Computed values

- a-InGaZnO4 at a low density of 4.75 g/cm³, Zn atom (bonded to 4 O; 3.73 Å from the defect) at an O vacancy holding one H (charge +1; as H on metal; the missing O was bonded to 2 In and 1 Ga; nearest metals Ga at 1.9 Å, In at 2.1 Å, In at 2.5 Å, Ga at 3.3 Å and In at 3.7 Å): LAK on r2SCAN geometries (remark: such values missed their lab check; a learned potential made the glass) ⁶⁷Zn NQCC (C_Q) -21.9 MHz